Computed values

Formula, System, Theory, Remark, 500 eV total electron ionisation (EI) cross-section [Å²], 1000 eV total electron ionisation (EI) cross-section [Å²]
gaseous BF3, name: boron trifluoride, binary-encounter-Bethe (BEB) theory on Hartree-Fock orbitals with an ωB97M-V threshold, not checked against measurements; its ionization threshold is unsure, 2.69, 1.74
gaseous SeF6, name: selenium hexafluoride, binary-encounter-Bethe (BEB) theory on Hartree-Fock orbitals with an ωB97M-V threshold, not checked against measurements; its ionization threshold is unsure, 5.27, 3.41